crystal  space group  system  theory  remark  result
MnRhZn₆ intermetallic  Fm-3m  -  MS-B86bl  -  calculated band gap 0.00 eV
PbSnSeTe  P4mm  +1.5% uniaxial strain parallel to [001]  PET-MAD-S 1.6 (machine-learned potential)  -  volume per atom 32.0 Å³ per atom
MnFeCo₃Ni₃ intermetallic  Cmmm  -  vdW-DF2  -  near-Fermi-level density of states (DOS, window half-width ≈ 0.4 eV) 1.276 states/eV per atom; spin polarization near the Fermi level -24.21 %; maximum local spin moment 3.045 μ_B; energy per atom referenced to the C2/m atomic arrangement 0.529 meV per atom
ordered Mg₂Zn₀.₅Hg₀.₅As₂  P3m1  -1.5% uniaxial strain parallel to [0001]  HSE06  -  unit cell dimension a 4.227 Å; unit-cell edge length c 13.37 Å; mass per unit volume 5.320 g/cm³; ⟨dNN⟩ 2.669 Å; shortest Mg–neighbor distance in the first coordination shell 2.585 Å; longest Mg bond length in the first coordination shell 3.000 Å
cubic perovskite cesium manganese chloride  -  (001) in-plane biaxial strain of +3%  PBEsol  -  magnetization M 0.00 μ_B/atom
MnRuCoGa intermetallic  R3m  -  SevenNet-l3i5 (machine-learned potential)  -  volume per atom 12.7 Å³ per atom
Ni₃Ir intermetallic  Immm  -  vdW-DF-C09  -  near-Fermi-level density of states (DOS, window half-width ≈ 0.2 eV) 1.817 states/eV per atom; avg. Fermi velocity vF 1.953 10⁵ m/s
CuCPS  R3m  R3m-type order, 40% pairs of dissimilar atoms  HSE06  -  calculated band gap 1.30 eV
Ni₉AuPb₂ intermetallic  P4/mmm  -  PBEsol  -  magnetization M 0.15 μ_B/atom
FeSnPb intermetallic  Ima2  FM ordering  r2SCAN+rVV10  doubtful: it includes the strain energy of another functional's geometry  formation energy 0.21 eV/atom
iron cobalt germanide (FeCo₂Ge)  P4/mmm  (001) in-plane biaxial strain of +1.6%  WC  -  near-Fermi-level density of states (DOS, window half-width ≈ 0.2 eV) 0.661 states/eV per atom; avg. Fermi velocity vF 2.850 10⁵ m/s; spin polarization near the Fermi level -45.28 %; maximum local spin moment 2.744 μ_B
silver gallium telluride  Amm2  -  r2SCAN-L  -  near-Fermi-level density of states (DOS, window half-width ≈ 0.4 eV) 0.271 states/eV per atom